A (001)-oriented surface of Zr2Cr3Mn intermetallic [C2/m] (outermost layer half a layer of Mn, subsurface Zr) was studied in DFT-r2SCAN, where its perpendicular relaxation of the outermost manganese atoms away from the slab's central plane equals -0.03 Å. Within DFT-r2SCAN, a (10-12)-oriented surface of Sc3Mg2In intermetallic [P-3m1] (outermost layer Sc3Mg2In, subsurface Sc3Mg2In) is found to have a perpendicular relaxation of the outermost magnesium atoms away from the slab's central plane of 0.10 Å and a perpendicular relaxation of the outermost indium atoms away from the slab's central plane of -0.05 Å. a (001)-oriented Pb3O(OH)2I2 surface [C2/m] (outermost layer I, subsurface Pb) was studied in DFT-r2SCAN, where its perpendicular relaxation of the outermost iodine atoms away from the slab's central plane equals -0.18 Å. Within DFT-r2SCAN, the (011) surface of Ge(TeO3)2 [P21/c] (ending in O over Te and O) is found to have a perpendicular relaxation of the outermost oxygen atoms away from the slab's central plane of -1.74 Å. Within DFT-r2SCAN, the (120) surface of Ga2SnO4 [Ama2] (ending in half a plane of O over O and Ga) is found to have a perpendicular relaxation of the outermost oxygen atoms away from the slab's central plane of -0.06 Å. A (001)-oriented surface of barium neodymium ruthenium oxide (Ba2NdRuO6) [C2/m] (outermost layer half a layer of Nd, subsurface O) was studied in DFT-r2SCAN, where its perpendicular relaxation of the outermost neodymium atoms away from the slab's central plane equals -0.20 Å. Within r2SCAN+rVV10, the (111) surface of rock-salt LaP [Fm-3m] (ending in half a plane of P over La) is found to have a perpendicular relaxation of the outermost phosphorus atoms away from the slab's central plane of -0.40 Å. A (001)-oriented surface of calcium silicide (Ca5Si3) [I4/mcm] (outermost layer half a layer of Si, subsurface 2 Ca) was studied in DFT-r2SCAN, where its perpendicular relaxation of the outermost silicon atoms away from the slab's central plane equals -0.61 Å. A (101)-oriented surface of hafnium platinum indium antimonide (Hf2Pt2InSb) [I-42d] (outermost layer half a layer of Pt, subsurface HfSb) was studied in DFT-r2SCAN, where its perpendicular relaxation of the outermost platinum atoms away from the slab's central plane equals -0.27 Å. The (131) surface of SrPdSb2 [Cmcm] (ending in Pd over Sb) was studied in r2SCAN+rVV10, where its perpendicular relaxation of the outermost palladium atoms away from the slab's central plane equals -0.69 Å. Within r2SCAN+rVV10, a (10-3)-oriented C9H4MnN2O4 surface [P21/c] (outermost layer O (out of C3ONH), subsurface H (out of COH2), C (out of MnC2ON), CH (out of C2OH), CO (out of C2OH), MnCON (out of MnC2ON), COH (out of COH2), C3ONH, 2 C, C3NH (out of C3ONH) and COH2) is found to have a perpendicular relaxation of the outermost oxygen atoms away from the slab's central plane of -0.08 Å. a (10-13)-oriented PtP2O6F2 surface [P-3] (outermost layer F, subsurface half a layer of O, P (out of PtP2), half a layer of O, F, O, half a layer of O, PtP (out of PtP2), half a layer of O, F, O, O and 2 O) was studied in r2SCAN+rVV10, where its perpendicular relaxation of the outermost fluorine atoms away from the slab's central plane equals -0.79 Å. Within DFT-r2SCAN, a (010)-oriented surface of lanthanum silver fluoride (La2AgF8) [C2/m] (outermost layer F, subsurface La) is found to have a perpendicular relaxation of the outermost fluorine atoms away from the slab's central plane of 0.08 Å. Within DFT-r2SCAN, a (001)-oriented surface of tantalum iron germanide (TaFeGe) [Pnma] (outermost layer Fe, subsurface Ge) is found to have a perpendicular relaxation of the outermost iron atoms away from the slab's central plane of -0.16 Å. Within DFT-r2SCAN, a (101)-oriented surface of MnPd4 intermetallic [I4/m] (outermost layer half a layer of Mn, subsurface Pd) is found to have a perpendicular relaxation of the outermost manganese atoms away from the slab's central plane of -0.26 Å. a (101)-oriented C3H8Cl5N2NaO2Os surface [P-1] (outermost layer H, subsurface O) was studied in r2SCAN+rVV10, where its perpendicular relaxation of the outermost hydrogen atoms away from the slab's central plane equals -0.67 Å.